## GeS2 [Fdd2], (010) surface, 20.7 Å film
HISS results
calculated smallest valence-to-conduction band gap at the same k-point: 3.265 eV